{"formula": "P63/mmc Sr(0001) on P21/c LaVO4(001)", "xc": "r²SCAN+rVV10", "minimum distance across the interface d_min [Å]": 2.38, "interface dipole barrier [eV]": -1.24}
{"formula": "hexagonal tungsten mononitride (10-10) on rhombohedral calcium cyanamide (01-12)", "xc": "r²SCAN+rVV10", "minimum distance across the interface d_min [Å]": 2.03, "interface dipole barrier [eV]": 1.34}